Computed values

We ran PET-OMAD-S (machine-learned potential) on TaTi3Ge2 (I4mm) and found that its G_VRH is 54.85 GPa, its E_Hill is 146.1 GPa, its elastic constant C11 is 177.6 GPa, its elastic constant C12 is 143.7 GPa, its elastic constant C13 is 98.46 GPa and its elastic constant C33 is 275.0 GPa. When NaAg2BiBr4Cl2 (P1) is calculated with PET-OMat-S (machine-learned potential), the G_VRH is 5.01 GPa, the E_Hill is 13.38 GPa, the frequency of the highest optical mode at Γ in the computed cell is 209.2 1/cm, the mixing enthalpy with respect to R3 NaAg2BiBr6 and R3 NaAg2BiCl6 is -1.291 meV atom⁻¹, the ν_VRH is 0.335 and the longitudinal wave velocity of the polycrystalline aggregate is 2.094 km s⁻¹. We ran MACE-MPA-0 (machine-learned potential) on NiB4 (R-3m, no. 166) and found that its G_VRH is 132.9 GPa, its E_Hill is 333.1 GPa, its elastic constant C11 is 359.1 GPa, its elastic constant C12 is 118.7 GPa, its elastic constant C13 is 161.8 GPa and its elastic constant C33 is 448.7 GPa. We ran GGA-PBEsol on Sc2RbF7 (Cmmm, no. 65) and found that its G_VRH is 40.55 GPa, its E_Hill is 104.2 GPa, its ν_VRH is 0.285, its longitudinal wave velocity of the polycrystalline aggregate is 6.114 km s⁻¹ and its polycrystalline shear wave velocity is 3.353 km s⁻¹. When HfSnK2Te4 (P2/m, no. 10) is calculated with SevenNet-l3i5 (machine-learned potential), the G_VRH is 11.41 GPa, the E_Hill is 28.82 GPa, the frequency of the highest optical mode at Γ in the computed cell is 132.5 1/cm, the ν_VRH is 0.263, the longitudinal wave velocity of the polycrystalline aggregate is 2.606 km s⁻¹ and the polycrystalline shear wave velocity is 1.479 km s⁻¹. When CdMgSr4P2As2 (Pm, no. 6) is calculated with SevenNet-l3i5 (machine-learned potential), the G_VRH is 15.20 GPa, the E_Hill is 40.19 GPa, the ν_VRH is 0.322, the longitudinal wave velocity of the polycrystalline aggregate is 3.788 km s⁻¹, the polycrystalline shear wave velocity is 1.939 km s⁻¹ and the Debye temperature (elastic) is 211.2 K. When Al2NiTa (P4/mmm, no. 123) is calculated with PET-OMat-S (machine-learned potential), the G_VRH is 81.06 GPa, the E_Hill is 208.0 GPa, the elastic constant C11 is 268.8 GPa, the elastic constant C12 is 82.50 GPa, the elastic constant C13 is 133.1 GPa and the elastic constant C33 is 202.9 GPa. We ran GGA-PBEsol on La6MoO12 (R-3) and found that its G_VRH is 53.84 GPa, its E_Hill is 142.2 GPa, its elastic constant C11 is 205.2 GPa, its elastic constant C12 is 107.3 GPa and its elastic constant C13 is 87.75 GPa.